Formula & System & Functional & Cubic forces at classical thermal displacements percent of harmonic & Four phonon percent of heat carrying phonons scattering & Tunnelling percent of conductivity \\
\hline
α-magnesium antimonide & temperature: 300 K & r2SCAN+rVV10 & 23 & 13 & 9 \\